Computed values

Within r²SCAN+rVV10, O1-nickel dioxide (space group P-3m1, trigonal) (uniaxial strain ε = -0.8% along [1-100]) (remark: doubtful) is found to have a directionally averaged hole effective mass (harmonic mean) of 3.502 m0.
Within HLE17, Cd3HgSeTe3 (space group Cm, monoclinic) is found to have a directionally averaged hole effective mass (harmonic mean) of 0.229 m0.
C14H18Br2At2N2 (space group P-1, triclinic) was studied in PBEsol (remark: doubtful: the cell isn't fully relaxed), where its directionally averaged hole effective mass (harmonic mean) equals 3.912 m0.
Mn2Na2NiO6 (space group R3, rhombohedral) was studied in HSE06, where its directionally averaged hole effective mass (harmonic mean) equals 2.467 m0 and its maximum site-projected spin moment equals 2.974 μB.
H2SSr2 (space group P-3m1, trigonal) was studied in vdW-DF-cx, where its directionally averaged hole effective mass (harmonic mean) equals 0.543 m0, its GH equals 28.86 GPa, its Hill Young's modulus EH equals 70.75 GPa, its C11 equals 77.54 GPa and its C12 equals 21.82 GPa.
RbNiO6I (space group P312) was studied in TASK (remark: doubtful), where its directionally averaged hole effective mass (harmonic mean) equals 4.270 m0.
Rb2KNaCu2Sb2 (space group Pm) was studied in r2SCAN (remark: doubtful), where its directionally averaged hole effective mass (harmonic mean) equals 0.628 m0.
Within LDA, chalcopyrite AGSe (remark: doubtful: the gap is so narrow that the bands may be inverted) is found to have a directionally averaged hole effective mass (harmonic mean) of 0.094 m0.
AuBa2BrSe2 (space group R-3m, rhombohedral) was studied in LDA, where its directionally averaged hole effective mass (harmonic mean) equals 1.907 m0.
Within mBJ, Ga2MgN4Si (space group I-42m, tetragonal) is found to have a directionally averaged hole effective mass (harmonic mean) of 1.095 m0.
Within MS1, Pb4SSe2Te (space group F222, orthorhombic) (remark: doubtful) is found to have a directionally averaged hole effective mass (harmonic mean) of 0.103 m0.
Mg2O6SbY (space group R3, rhombohedral) (same cell size and shape as Mg2YBiO6) was studied in r2SCAN (remark: doubtful), where its directionally averaged hole effective mass (harmonic mean) equals 3.682 m0.
C3H9ClSn (space group P21/m) was studied in HSE06+D3 (remark: doubtful), where its directionally averaged hole effective mass (harmonic mean) equals 3.512 m0.
PbZn3Se4 (space group R3m) was studied in PBEsol, where its directionally averaged hole effective mass (harmonic mean) equals 0.486 m0.
Within r²SCAN+D3(BJ), AsS (arsenic monosulfide) (space group C2/c, monoclinic) (at a pressure of 3 GPa) is found to have a directionally averaged hole effective mass (harmonic mean) of 0.686 m0.
Within r2SCAN, Hf4InPt4Sb2Tl (space group I-4, tetragonal) is found to have a directionally averaged hole effective mass (harmonic mean) of 0.386 m0.
Within PBEsol, Sc2Al3BN6 (space group R3) (+1% biaxial strain in the (0001) plane) is found to have a directionally averaged hole effective mass (harmonic mean) of 3.073 m0, an elastic strain energy of 1.805 meV per atom and an average in-plane stress (σxx + σyy)/2 (tensile > 0) of 2.798 GPa.
C6H4ClNO (space group P2_1, monoclinic) (at a pressure of 0.5 GPa) was studied in r²SCAN+D3(BJ) (remark: doubtful), where its directionally averaged hole effective mass (harmonic mean) equals 6.220 m0.
Within mBEEF, BiInPd2Zr2 (space group I-42d, tetragonal) is found to have a directionally averaged hole effective mass (harmonic mean) of 0.574 m0.
Within PBEsol, AlAsIn3P3 (space group Amm2, orthorhombic) is found to have a directionally averaged hole effective mass (harmonic mean) of 0.135 m0.
Within HSE06, Ga2O6SnZn (space group R3, rhombohedral) (uniaxial strain ε = +3% along [11-20]) (remark: doubtful) is found to have a directionally averaged hole effective mass (harmonic mean) of 2.200 m0.
Within r2SCAN, Ga3In2P4Sb (space group Cm, monoclinic) (uniaxial strain ε = +1.2% along [010]) is found to have a directionally averaged hole effective mass (harmonic mean) of 0.169 m0, an elastic strain energy of 1.088 meV per atom and a uniaxial stress (+ tensile, − compressive) of 1.259 GPa.
Sr5Ge3O8 (space group I4mm) was studied in PBEsol (remark: doubtful), where its directionally averaged hole effective mass (harmonic mean) equals 1.228 m0.
Within r²SCAN+D3(BJ), Ti4SnS10 (space group C2/m) (remark: doubtful) is found to have a directionally averaged hole effective mass (harmonic mean) of 0.780 m0.
Within r2SCAN, AgMnTe2Tl (space group F222, orthorhombic) is found to have a directionally averaged hole effective mass (harmonic mean) of 0.495 m0 and a maximum site-projected spin moment of 4.276 μB.
C5FeO5 (space group C2/c, monoclinic) (at a pressure of 8 GPa) was studied in mTASK (remark: doubtful), where its directionally averaged hole effective mass (harmonic mean) equals 5.549 m0.
Within rVV10, COTe (space group R3m, rhombohedral) (uniaxial strain ε = +1% along [11-20]) (remark: doubtful) is found to have a directionally averaged hole effective mass (harmonic mean) of 1.412 m0.
Within r²SCAN+D3(BJ), C13H12N2O2 (space group P-1, triclinic) ((001) in-plane biaxial strain of +0.8%) is found to have a directionally averaged hole effective mass (harmonic mean) of 4.347 m0, an elastic strain energy of 0.020 meV per atom and an average in-plane stress (σxx + σyy)/2 (tensile > 0) of 0.086 GPa.
As2MgO6 (space group P-31m, trigonal) was studied in PBEsol (remark: doubtful), where its directionally averaged hole effective mass (harmonic mean) equals 3.228 m0.
C2H12F6N6Ti (space group C2/m, monoclinic) ((001) in-plane biaxial strain of +1.2%) was studied in r²SCAN+D3(BJ) (remark: doubtful), where its directionally averaged hole effective mass (harmonic mean) equals 2.288 m0.
Lu2Te3 (lutetium(III) telluride) (space group R-3m, rhombohedral) was studied in PBEsol+D3, where its directionally averaged hole effective mass (harmonic mean) equals 0.271 m0.
AsF3 (arsenic(III) fluoride) (space group P6_3/mmc, hexagonal) was studied in LDA, where its directionally averaged hole effective mass (harmonic mean) equals 1.437 m0.